Crystal, Symmetry, Case, Functional, Remark, Result, observed
(010) SnGeSiN4 surface, "P2_1/m, No. 11", slab thickness = 7.8 Å, HSE06@PBE, -, valence band maximum below the vacuum level 6.43 eV, -
WMo3, Cmmm, "Ta substituting for Mo (next to 8 Mo), 16.7% Ta", PBEsol, -, electronic DOS in a window of about ±0.4 eV centered on the Fermi energy 0.516 states/eV per atom, -
ordered LuSe0.5S0.5, "P4/mmm, No. 123", -, r2SCAN, -, bulk modulus B0 101 GPa, -
CdIn2Se4, P-42m, "neutral Cd vacancy, 28-atom cell, from the pure elements", MACE-MPA-0 (machine-learned potential), -, energy of formation 2.62 eV, -
WMoO4, P-6m2, "neutral O interstitial, 24-atom cell", PBE+D3(BJ), -, maximum atomic displacement in the host lattice 0.671 Å, -
SnPb4Te5, "C2/m, No. 12", -, HSE06@PBE, -, calculated width of the largest electronic gap close to EF 0.716 eV; calculated gap between the highest occupied and lowest unoccupied levels 0.716 eV, "Pb0.8Sn0.2Te (alloy, Fm-3m): band gap = 0.21 eV (300 K, p-type, electrolyte contact, near-surface region, capacitance-voltage extrapolation)"
Al7Mg, "R-3m, No. 166", -, PBE, -, calculated bandgap 0.00 eV, -
(001) CuAgMg2As2 surface, "P-4m2, No. 115", slab thickness = 19.9 Å, vdW-DF2, doubtful: it includes the strain energy of another functional's geometry, specific surface energy 0.41 J/m², -
CrCoCl6, -, 2D form, LDA, -, electron affinity χ 5.58 eV, -
(100) NbVO4 surface, "Imm2, No. 44", slab thickness = 8.0 Å, MACE-MPA-0 (machine-learned potential), -, specific surface energy 0.51 J/m², -
NbTi, Cmmm, "(100) surface, 6.4 Å film", rev-vdW-DF2, -, electronic DOS in a window of about ±0.2 eV centered on the Fermi energy 1.398 states/eV per atom, -
MoTi3Zr2N6, "Cm, No. 8", -, PET-OMat-S (machine-learned potential), -, ΔEf -1.51 eV per atom, -
Y2GeI2, R-3m, -, LDA, doubtful: the gap is so narrow that the bands may be crossed or inverted, calculated bandgap 0.03 eV, -
Ni4LaNaSi2, "P-6m2, No. 187", -, LDA, -, electronic DOS in a window of about ±0.4 eV centered on the Fermi energy 0.649 states/eV per atom, -
In3NAs2, I-4m2, "(100) surface, 6.1 Å film", r2SCAN, -, avg. NN distance rNN 2.392 Å; geometric slab thickness excluding atomic radii 4.912 Å; shortest nearest-neighbor distance 2.160 Å, -
(11-20) CrTiC2 surface, "R-3m, No. 166", slab thickness = 4.4 Å, r2SCAN, doubtful, electronic DOS in a window of about ±0.2 eV centered on the Fermi energy 0.500 states/eV per atom, -
low cristobalite (SiO2), -, "(001) surface, slab thickness = 7.1 Å", PW91, -, electron affinity χ 4.73 eV, "SiO2 (amorphous): electron affinity = 0.9 eV (300 K, approximate)"
ZrGe3O8, "P2/m, No. 10", -, PBEsol, -, a 4.530 Å; cell parameter along the b axis 2.979 Å; lattice constant c 9.119 Å; ρ_calc 5.900 g/cm³; avg. NN distance rNN 1.917 Å; β (conventional cell) 90.32 degrees, -
Au2CuSn3, P-3m1, "Pb substituting for Sn (site 1 of 3), 1 in 18", PBEsol, -, electronic DOS in a window of about ±0.4 eV centered on the Fermi energy 0.330 states/eV per atom, -
Ni2CoSi6, "Immm, No. 71", "point defect As_Si (next to 2 Co and 2 Ni), 1 of 24 replaced", AM05, doubtful: it includes the strain energy of another functional's geometry, substitution energy E_sub 1.18 eV, -
LaNbO4, I41/a, -, PBE, -, a 5.435 Å; lattice constant c 11.74 Å; ρ_calc 5.665 g/cm³; avg. NN distance rNN 1.983 Å; shortest nearest-neighbor distance 1.875 Å, "LaNbO4 (monoclinic, C2/c): density = 5.906 g/cm³ (powder, X-ray density, XRD unit cell)"
NbP, I41md, "(100) surface, 10.0 Å film", rev-vdW-DF2, -, work function Φ 4.87 eV, -
HgZnSeTe, R3m, "(11-20) surface, 4.3 Å film", r2SCAN, -, valence band maximum below the vacuum level 5.63 eV, -
(110) chalcopyrite GaCuSe2 surface, "I-42d, No. 122", slab thickness = 5.9 Å, r2SCAN, -, electron affinity χ 4.71 eV, GaCuSe2 (I-42d): electron affinity = 4 eV
CuBS2, I-42d, "(110) surface, 5.3 Å film", PET-OMAD-S (machine-learned potential), -, specific surface energy 0.41 J/m², -
(110) zircon-type VGdO4 surface, -, slab thickness = 10.3 Å, LAK, doubtful: it includes the strain energy of another functional's geometry, specific surface energy 0.96 J/m², -
Ti2Pt2GeSi, R3m, "neutral Ti vacancy (site 1 of 2), 24-atom cell, from the pure elements", PBE, doubtful: it includes the strain energy of another functional's geometry, energy of formation 4.26 eV, -
Ge2NI, "Pmn2_1, No. 31", "2D form, number of layers: 2", LDA, -, electron affinity χ 4.53 eV, -
(001) AlMnCrSb surface, "P2_1, No. 4", slab thickness = 5.0 Å, r2SCAN+rVV10, doubtful: it includes the strain energy of another functional's geometry, specific surface energy 0.72 J/m², -
W, -, "(001) film, about 14 Å thick, with Ta for the outermost W", PBEsol, -, work function Φ 4.17 eV, -
Ni3RuSi8, Pm-3m, -, PBEsol, -, bulk modulus B0 171 GPa, -
ordered Zr0.5Ti0.5S1.5Se0.5, "P3m1, No. 156", -, LDA, -, electronic DOS in a window of about ±0.4 eV centered on the Fermi energy 0.279 states/eV per atom, -